- zinc-blende germanium carbide, -2.25% biaxial strain in the (110) plane, other dimensions held: GLLB-SC calculated smallest direct gap 4.385 eV
- AlGaHgO4 (R3m), +4.5% shear strain between [11-20] and [0001]: PET-MAD-S 1.6 (machine-learned potential) energy relative to the unstrained cell 3.484 meV/atom, shear stress 2.269 GPa
- Al2Ni (Fm-3m): EAM (force field) volume 17.0 Å³/atom
- ReS2Te2W (P-6m2), at 6 GPa: PBE+D3(BJ) lattice constant a 3.187 Å, lattice constant c 12.57 Å, density 10.36 g/cm³, mean distance to the nearest neighbour 2.550 Å, mean distance from the Re site to its 6 nearest neighbours 2.691 Å